formula  symmetry  system  lab value  functional  remark  result
ScInAl2N4  I-4  -  -  PBE  doubtful: it includes the strain energy of another functional's geometry  formation energy -1.07 eV per atom
Zn2BVAs4  I-4  -  -  PET-MAD-S 1.6 (machine-learned potential)  -  volume 19.7 Å³ per atom
MgPb  Pmma  uniaxially strained by +2% along [010], zero transverse strain  -  EAM (force field)  doubtful: it relaxed to a cell whose proportions differ from the given one's by over 8%  energy relative to the unstrained cell 1.914 meV/atom; uniaxial stress, positive in tension 1.157 GPa
ordered PbS0.5Se0.5  P4/mmm  -  -  PBEsol  -  volume 27.0 Å³ per atom
Ag2Hg  I4/mmm  -  -  PBE  -  density 11.81 g/cm³; mean distance to the nearest neighbour 2.948 Å; lattice constant a 3.092 Å; lattice constant c 12.24 Å; shortest distance from Hg to another atom 3.034 Å
Hf4ZnSn  C2/m  -  -  PET-OMat-S (machine-learned potential)  -  volume 21.0 Å³ per atom
wurtzite SiGe  P63mc  -  -  AM05  -  volume 21.7 Å³ per atom
tetragonal perovskite potassium metaniobate  -  -  -  r2SCAN  doubtful: it includes the strain energy of another functional's geometry  energy relative to the Amm2 structure 1.71 meV/atom
Cr2AlAs  P21  ε_biax = +3% in the (100) plane  -  PBE  doubtful  density of states within about 0.2 eV of the Fermi level 0.768 states/eV per atom; spin polarisation near the Fermi level 10.66 %; largest spin moment on one atom 1.594 μB
Pb4S2SeTe  Pmm2  at a pressure of 1 GPa  -  rev-vdW-DF2  -  lattice constant a 4.241 Å; lattice constant b 4.472 Å; lattice constant c 11.86 Å; density 8.116 g/cm³; mean distance to the nearest neighbour 2.826 Å; shortest distance from Te to its first shell of neighbours 3.052 Å
BaPd2CS  P4mm  -  -  PBEsol  -  formation energy -0.23 eV per atom
ZrNbO4  Pmmn  -  -  PBE  doubtful: it includes the strain energy of another functional's geometry  formation energy -2.84 eV per atom
Pb2GaNbO6  P4/mmm  on the lattice of Pb2InNbO6  -  AM05  -  computed band gap 1.50 eV
Ti2Ir3Pt3B2  P4mm  -  -  MACE-MPA-0 (machine-learned potential)  -  lowest optical phonon at the zone centre (negative if imaginary) -66.89 cm⁻¹
MoGeSi  I4mm  -  -  r2SCAN  doubtful  density of states within about 0.2 eV of the Fermi level 0.084 states/eV per atom
Cd2ZnCl6  -  two-dimensional crystal, lattice parameters set to Mg2ZnCl6 values  -  HSE06@PBE  -  electron affinity 3.31 eV
GaBP2  P-4m2  -  -  LDA  -  volume 15.4 Å³ per atom
SnPtS4  P2/m  -  -  PBE+D3(BJ)  -  lowest optical phonon at the zone centre (negative if imaginary) 100.7 cm⁻¹
Au5Sn  R32  ε_biax = +1.5% in the (0001) plane  -  r2SCAN  doubtful: the k-mesh, or the interpolation on it, may be too coarse  strain normal to the (0001) plane -1.996 %
TiGeSiO6  P2  under uniaxial strain of -2% in the [010] direction  -  r2SCAN  -  mean electron effective mass 3.17 electron masses
Zr2GeSiO8  Cmm2  -  -  SevenNet-l3i5 (machine-learned potential)  -  lowest optical phonon at the zone centre (negative if imaginary) 101.0 cm⁻¹
TiSn2Si3O12  P2  ε_biax = -1% in the (100) plane  -  PBEsol  -  lattice constant a 5.759 Å; lattice constant b 5.057 Å; lattice constant c 9.181 Å; density 3.488 g/cm³; mean distance to the nearest neighbour 1.691 Å; shortest distance from Ti to its first shell of neighbours 1.794 Å
AlGaSb2  P-4m2  -  -  PBEsol+D3  -  lowest optical phonon at the zone centre (negative if imaginary) 54.09 cm⁻¹
TiSiO4  Fmmm  -  -  rigid-ion Morse (force field)  -  lowest optical phonon at the zone centre (negative if imaginary) -48.86 cm⁻¹
Ga2Al2PAs3  P-4m2  +1% biaxial strain in (001), no Poisson relaxation  -  LDA  -  mean electron effective mass 0.08 electron masses
SbTe  P63/mmc  started as wurtzite  -  HSE06  -  computed band gap 0.00 eV
Ti3Al5  Pmmm  under uniaxial strain of -1% in the [100] direction  -  r2SCAN  -  density of states within about 0.2 eV of the Fermi level 0.517 states/eV per atom
Li2CS3  C2/m  -  -  PBE  -  mean distance from the S site to its first shell of neighbours 1.715 Å
KBaHfNbO6  F-43m  -  -  MACE-MPA-0 (machine-learned potential)  -  formation energy -3.07 eV per atom
potassium metatantalate (KTaO3)  Pm-3m  under uniaxial strain of -4.5% in the [111] direction  KTaO3 (Pm-3m): electron mass 0.5 m_e (density-of-states, degenerate n-type, Schottky barrier tunnelling)  PBE  doubtful: the result may have an error that comes from the set-up or the analysis  mean electron effective mass 0.40 electron masses
BaCaMn2O6  P4/mmm  -  -  r2SCAN  not the ground state  net magnetic moment 0.61 μB per atom
Lu2ScAlO6  I4/m  at a pressure of 16 GPa  -  r2SCAN  doubtful  hole mass (harmonic mean over directions) 1.302 m_e